formula  system  method  distance from Fe to N (the 6 nearest N) [Å]  stretching force constant between Fe and N (the 6 nearest N) [eV/Å²]
β-trisilicon tetranitride  Fe in an interstitial position (Feᵢ), charge q = 0, 2S = 2  HSE06 hybrid DFT  2.47  0.7